Simulation summary

With DFT-r2SCAN, we obtain for Be on Ga's site in Ga3AlP4 in P-43m (an ordered alloy) a Bader charge of the Be atom (defect charge -1) of 1.61 e.

With DFT-r2SCAN, we obtain for substitutional Be on the In site (BeIn) in ordered In0.25Al0.75As in P-43m (alloy with ordered site occupancies) a Bader charge of the Be atom (defect charge -1) of 1.58 e.